Computed values

| formula | symmetry | theory | remark | result |
|---|---|---|---|---|
| Rb$_2$S$_6$Sc$_2$Sn | C2/m, monoclinic | r2SCAN+rVV10 shifted to the HSE06 gap | - | calculated absorption onset relative to the band gap 0.47 eV; lowest photon energy with direct absorption coefficient α$_{dir}$ ≥ 10 μm⁻¹ 2.88 eV; α$_{dir}$(589 nm) 0.00 per μm; ideal solar cell efficiency for a 0.5 μm thick absorber with direct absorption only 7.5 % |
| Pd3Au2Bi | P-3m1 | r2SCAN meta-GGA | - | interband ε$_2$ at 3 eV 12; interband ε$_2$ at 5 eV 6.3 |
| AgIrS$_2$ | P2$_1$/m, monoclinic | r2SCAN meta-GGA | - | CBM effective mass 0.35 m_e |
| Co$_2$CrRh | I$\bar{4}$m2, tetragonal | r2SCAN meta-GGA | - | partial DOS of Cr 3d states at E$_F$ per eV and Cr atom 0.57; partial DOS of Co 3d states at E$_F$ per eV and Co atom 0.79; partial DOS of Rh 4d states at E$_F$ per eV and Rh atom 0.41 |
| AlF$_5$Sr | P2$_1$2$_1$2$_1$, orthorhombic | r2SCAN meta-GGA | - | shortest Al–F distance 1.77 Å; shortest Sr–F distance 2.44 Å |
| CdCsHSe$_2$ | Cmme, orthorhombic | r2SCAN+rVV10 | - | mean atomic volume 26.8 Å3/atom |
| MnP4 | Cc | r2SCAN meta-GGA | - | CBM effective mass 2.70 m_e |
| InScZr$_2$ | P4/mmm, tetragonal | r2SCAN meta-GGA | - | shortest Sc–In distance 3.14 Å; Zr–Zr nearest-neighbor distance 3.14 Å |
| Br$_6$Cs$_2$HgSe | I4/mmm, tetragonal | r2SCAN+rVV10 | - | shortest Hg–Br distance 2.50 Å; shortest Se–Br distance 2.58 Å; shortest Cs–Br distance 3.97 Å |
| AlNi$_2$P | P2$_1$/c, monoclinic | r2SCAN meta-GGA | - | mean atomic volume 12.2 Å3/atom |
| O$_{13}$P$_3$V$_3$Zn | P2$_1$, monoclinic | r2SCAN+U | - | J$_s$ 0.29 T |
| PSn$_3$Ti$_5$ | P6$_3$/mcm, hexagonal | r2SCAN meta-GGA | - | V$_{zz}$(Sn) -14.2 ×10²¹ V/m²; η of the EFG at Sn 0.75; V$_{zz}$(P) 4.41 ×10²¹ V/m²; η of the EFG at P 0.00 |
| AgAu$_9$Mg$_2$ | P4/mmm, tetragonal | r2SCAN meta-GGA | - | electronic density of states at the Fermi level N(E$_F$) 0.28 per eV per atom |
| Ag$_3$SeTe | R$\bar{3}$m, rhombohedral | r2SCAN+rVV10 | - | average Bader volume of Ag 24.8 Å3; average Bader volume of Te 33.2 Å3; average Bader volume of Se 28.5 Å3 |
| CsDyZnSe3 | Cmcm | HSE06 hybrid DFT | 4f levels left out | calculated minimum direct band gap 3.09 eV |
| CuLaO$_6$SbSr | Pc, monoclinic | HSE06 hybrid DFT | - | calculated minimum direct band gap 3.82 eV; calculated fundamental gap including spin–orbit effects 3.68 eV |
| Al$_3$Ir$_2$La | Cmcm, orthorhombic | r2SCAN meta-GGA | - | formation energy -0.93 eV/atom |
| Ag$_2$Sc$_{13}$ | P$\bar{1}$, triclinic | r2SCAN meta-GGA | - | silver site moment 0.04 μB |
| Cr$_2$KO$_8$Tl$_3$ | P$\bar{3}$m1, trigonal | r2SCAN meta-GGA | - | E(VB) − E(VB−1) 0.48 eV |
| Cs2CaYbP2 | P-4m2 | r2SCAN+rVV10 | - | C$_{abs}$/V of a small sphere in water (400–700 nm) 3.4 μm²/μm³; C$_{abs}$/V of a small sphere in water (700–1350 nm) 3.2 μm²/μm³ |
| B$_2$C$_8$CuN$_8$ | C2/m, monoclinic | r2SCAN+rVV10 shifted to the HSE06 gap | - | lowest photon energy with direct absorption coefficient α$_{dir}$ ≥ 1 μm⁻¹ 6.76 eV; calculated absorption onset relative to the band gap 1.97 eV; lowest photon energy with direct absorption coefficient α$_{dir}$ ≥ 10 μm⁻¹ 8.91 eV; α$_{dir}$(589 nm) 0.00 per μm; ideal solar cell efficiency for a 0.5 μm thick absorber with direct absorption only 0.0 % |
| Sc3Ru3GaGe2 | P-62m | r2SCAN meta-GGA | - | shortest Ru–Ga distance 2.50 Å; shortest Ru–Ge distance 2.63 Å; shortest Sc–Ge distance 2.75 Å |
| Mn6Ge2N | P-4m2 | r2SCAN meta-GGA | - | ρλ figure of merit along the worst transport axis 103 ×10⁻¹⁶ Ω m² |
| CaPb$_3$S$_4$ | Cmmm, orthorhombic | r2SCAN+rVV10 | - | hole eff. mass (c direction) 0.13 m_e; effective hole mass parallel to b 0.18 m_e; effective mass of holes in the a direction 0.19 m_e |
| CsFeO$_6$Os | P312, trigonal | HSE06 hybrid DFT | - | calculated E$_{gap}$ 1.69 eV |
| GaGe$_3$Ni$_4$ | Cm, monoclinic | r2SCAN meta-GGA | - | C$_{11}$ 210 GPa; C$_{12}$ 112 GPa; C$_{13}$ 109 GPa; C$_{22}$ 258 GPa; C$_{23}$ 107 GPa; C$_{33}$ 281 GPa |
| Bi$_2$K$_2$LiLu | Ibam, orthorhombic | r2SCAN+rVV10 | - | average Bader volume of K 25.4 Å3; average Bader volume of Li 4.5 Å3; average Bader volume of Lu 19.8 Å3; average Bader volume of Bi 67.0 Å3 |
| Ba$_5$Sn$_2$Te$_2$ | Cmce, orthorhombic | r2SCAN+rVV10 | - | E(VB) − E(VB−1) 0.00 eV |
| Hg$_5$Pd$_2$ | P4/mbm, tetragonal | r2SCAN meta-GGA | - | shortest Pd–Hg distance 2.90 Å |
| MnO$_6$Sr$_2$W | P2$_1$/c, monoclinic | HSE06 hybrid DFT | - | calculated E$_{gap}$ 3.08 eV |
| CaRh$_5$Y$_4$ | P4/mmm, tetragonal | r2SCAN meta-GGA | - | C$_{abs}$/V of a small sphere in water (400–700 nm) 26 μm²/μm³; C$_{abs}$/V of a small sphere in water (700–1350 nm) 6.0 μm²/μm³ |
| BCl$_2$Hf$_2$ | R$\bar{3}$m, rhombohedral | r2SCAN+rVV10 | - | electronic density of states at the Fermi level N(E$_F$) 0.20 per eV per atom |